transition-state theory on HSE06-D3(BJ)//r2SCAN+rVV10 run on amorphous SiO2 with 4.1 OH per nm², reaction O-[C3H9Si]* + Ir(acac)3 → O-Ir(acac)2* + [C3H9Si]acac (Ir(acac)3 = tris(acetylacetonato)iridium) at a full inhibitor layer of (dimethylamino)trimethylsilane (bound by SiMe3(NMe2) + H* → SiC3H9* + C2H7N; 2.8 per nm²), less one molecule per cell,, 1.45 nm² cell, gas at 10 Pa (remark: not checked against measurements; a higher saddle may lie on the way; one patch of a glass that a learned potential made; the slab has a lower form; with estimated vibrations) finished: log10 k_fwd (k_fwd in s⁻¹, adsorbed reactant) at 250 °C = -21.9
DD-PBE0 on HSE06 geometries run on beta-Si3N4, silicon-site manganese (Mn_Si), charge -1, spin 2, about Cs symmetry, nucleus: Mn with 4 N at 1.85 to 1.93 Å, part of the defect and with the most spin finished: net unpaired spin inside the atomic Voronoi polyhedron = 3.650 electrons
HSE06 on r2SCAN geometries run on a-InGaZnO4 (cooling rate 270 K/ps), Ga atom (bonded to 4 O at 1.82 to 1.89 Å) (the higher in coupling of 2 such), pristine, quenched model 8 (remark: such values missed their lab check; a learned potential made the glass) finished: nuclear quadrupole coupling constant C_Q of ⁷¹Ga = 20.7 MHz
B2GP-PLYP-D3(BJ)//ωB97X-D3(BJ) run on H atom loss from gaseous RuH2(CO) to form RuH(CO) (remark: not checked against measurements) finished: BDE at 0 K = 2.88 eV
r2SCAN + SOC + Boltzmann transport with a constant mean free path run on rhombohedral Ni3Se2 in R32, r2SCAN structure (remark: the same calculation in r2SCAN missed its lab check) finished: Hall carrier density at 295 K from the absolute value of the average Hall coefficient = 5.51 ×10²² cm⁻³, Hall mobility per nm of mean free path at 295 K = 0.623 cm² V⁻¹ s⁻¹
HSE06 run on baddeleyite (ZrO2), palladium interstitial (Pd_i) finished: Pd–O nearest-neighbour bond length for charge +4 = 1.95 Å, Pd–O nearest-neighbour bond length for charge +2 = 1.98 Å, Pd–O nearest-neighbour bond length for charge +1 = 2.12 Å, Pd–O nearest-neighbour bond length for charge 0 = 2.06 Å
r2SCAN+rVV10 run on zinc-blende-type AlN alloyed with Mg and V at cation fractions of 33.3% and 16.7%, respectively, σ = 0, single SQS configuration, Al24Mg16V8N48 finished: cell volume normalised by the number of cation sites = 22.57 Å^3
r2SCAN-D4//ωB97X-D3(BJ) run on gas-phase dissociative ionization e⁻ + Mg(thd)2 → Mg(thd) + thd⁺ (rearranged) + 2 e⁻, thd: 2,2,6,6-tetramethyl-3,5-heptanedionato (remark: not checked against measurements) finished: thermochemical onset at 0 K = 11.46 eV
r2SCAN+rVV10 run on chlorinated (0001) surface of α-Al2O3 bearing 5.1 terminal chlorine atoms and 5.1 bridging OH groups per square nanometer, etch step *AlCl + *O + HF(g) + H2O(g) → *AlCl-F + *O-H + H2O(g) (HF splitting its H-F bond over AlCl and O, with H2O as the proton's relay), A_cell = 1.37 nm² (remark: the saddle covers only a later part of the step) finished: outward dipole moment of the cell at the TS relative to the unreacted surface = 0.53 e Å
HSE06 run on diamond (C), substitutional arsenic atom (As_C) (remark: a further charge may be stable; this method missed its lab check) finished: highest thermodynamically stable charge state = 1 e, lowest stable net charge = 0.00 e
ωB97M-V//ωB97X-D3(BJ) run on gas-phase dissociation Si(NMe2)2(OiPr) → Si(NMe2)(OiPr) + NMe2 (remark: not checked against measurements) finished: BDE at 0 K = 1.74 eV
r2SCAN+rVV10 run on Ge(100)-p(2×2) (clean, buckled dimers), Cl atom (bonded to Mo, and to Ge of the surface) of intact adsorbed MoO2Cl2, θ = 0.78 nm⁻² finished: bonded Cl–Mo distance = 2.53 Å, Cl–Ge(surf) bond length = 2.44 Å, height above the topmost non-hydrogen atom of the adsorbate-free surface = 1.7 Å
HSE06 on r2SCAN geometries run on an extra Ru atom in amorphous HfAl2O5, charge +4, Fermi level at mid-gap, mean over cells' lowest sites (remark: not checked against measurements; a learned potential made the glass; the glass settled further in some cells) finished: solution energy relative to a free Ru atom = -1.08 eV
ωB97M-V//ωB97X-D3(BJ) run on gas-phase ligand exchange Ru(CH3)Cp(CO)2 + Si2H6 → RuHCp(CO)2 + CH3SiH2SiH3 (remark: not checked against measurements; part of the path wasn't followed, so the barrier may be higher) finished: singlet TS enthalpy relative to isolated reactants (T = 298 K) = 178.0 kJ mol⁻¹
r2SCAN run on CsCl-type RhAl(110) roughened by a compact island of about half a monolayer of its own atoms, surface area per cell: 100 Å² (remark: not checked against measurements; a wider cell would probably scatter more) finished: share of surface-reflected electrons that conserve k∥ = 0.65, share of reflected electrons that change band = 0.22
HSE06 run on polar orthorhombic (Pca21) HfO2 with Ti on 12.5% of the cation sites, cell and ions relaxed to zero stress, single Hf28Ti4O64 SQS cell, single-domain state, 1 along the long axis, 3 along P measured from the fluorite phase (remark: not checked against measurements) finished: d31 = -24.6 pm/V, d32 = -2.1 pm/V, d15 = -12.6 pm/V, d24 = 5.0 pm/V
rev-vdW-DF2 run on single Ir adatom on bare rutile TiO2(110), no chemical reaction with the support (remark: the same calculation in r2SCAN+rVV10 missed its lab check; depends on the slab's thickness) finished: binding energy relative to the free atom (positive = bound) = 2.83 eV
optB88-vdW//rev-vdW-DF2 run on cyclo-CH2CH2CH2CH2CH_ads at the Al/Ir-terminated IrAl(110) surface (remark: the same calculation in rev-vdW-DF2 missed its lab check) finished: formation energy referenced to gas-phase CH4 and H2 = 3.56 eV
r2SCAN + Boltzmann transport with a constant relaxation time run on hexagonal SnIrHf in P-62m, hexagonal, crystal structure from r2SCAN (remark: this method missed its lab check on Hall coefficients for a constant mean free path; so anisotropic that a polycrystal's value can lie far from the mean; numerically unsure, as it hardly conducts in one direction) finished: ordinary Hall coefficient R0 at 295 K in a weak field parallel to a (negative for electron-like carriers) = 10.5 ×10⁻¹⁰ m³/C, ordinary Hall resistivity per unit field ρH/B at 295 K for weak B along c (negative for electron-like conduction) = 7.90 ×10⁻¹⁰ m³/C, directional mean of the ordinary Hall coefficient for ωcτ ≪ 1 at 295 K (RH < 0 for electrons) = 9.65 ×10⁻¹⁰ m³/C
ωB97M-V/SMD//B3LYP-D4 with no outer waters run on aqueous [Pd(C2H4NO2)(H2O)2]⁺ ion, square planar, singlet, ligand bound by 1 amine N and 1 carboxyl O; ligand, in any protonation state: glycinate (remark: a structure keeps a stray imaginary mode) finished: WBI(Pd–O_carboxyl) = 0.42, Pd-N(amine) bond order (Wiberg) = 0.48, lowest Pd–OH2 Wiberg bond index = 0.25, maximum Pd–OH₂ Wiberg bond index = 0.26
scalar-relativistic r2SCAN run on isolated Na⁰–Sr⁰ atom pair, most stable electronic state found finished: energy of the next electron configuration found above the lowest at 1.8 Å separation = 0.35 eV, energy of the next electron configuration found above the lowest at 2 Å separation = 0.36 eV, energy of the next electron configuration found above the lowest at 2.2 Å separation = 0.28 eV, energy of the next electron configuration found above the lowest at 2.4 Å separation = 0.12 eV, energy of the next electron configuration found above the lowest at 2.6 Å separation = 0.07 eV, energy of the next electron configuration found above the lowest at 2.8 Å separation = 0.25 eV
HSE06 (relaxed in HSE06) run on N_O in amorphous In-Ga oxide (In:Ga = 1:1), at an O site with original bond lengths of 1.88 and 1.93 Å (Ga–O) and 2.17 Å (In–O), EF at the CBM, relative to ½N2 and ½O2 (remark: a learned potential made the glass; not checked against measurements, and a related check on crystals missed; one site in one model) finished: ΔEf (charge +1) = 5.38 eV, ΔEf (charge 0) = 4.97 eV, ΔEf (charge -1) = 4.09 eV
DLPNO-CCSD(T)/CBS//B3LYP-D4 plus ωB97M-V/SMD solvation run on aqueous Si–Si hydrolysis of the silicon model cluster SiH(SiH3)2–SiH3, alternative direct route with no adduct rather than the lowest route found, in neat water with 3 additional explicit waters (remark: this method missed its lab check) finished: overall free-energy barrier ΔG‡ (25 °C, largest climb from the reactants or any earlier minimum) = 157.1 kJ mol⁻¹
r2SCAN+rVV10 run on wurtzite-type AlN with lutetium substituted on 8.33% of the cation sites, biaxially strained (-3%) (0001) film, single Al44Lu4N48 SQS, coherent polarization reversal through the layered hexagonal phase (remark: this method missed its lab check; real films switch at far lower fields) finished: Ec (intrinsic, max. path slope, forward) = 51.2 MV/cm, backward-switching intrinsic Ec, from the steepest gradient of the energy–polarization path = 51.1 MV/cm